Simulation summary

formula	symmetry	theory	remark	E_f [eV per atom]
Al2 Mo1 Pt1	P4/mmm, tetragonal	PET-MAD-S 1.6 (machine-learned potential)	doubtful: it relaxed to a cell whose proportions differ from the given one's by over 8%	-0.61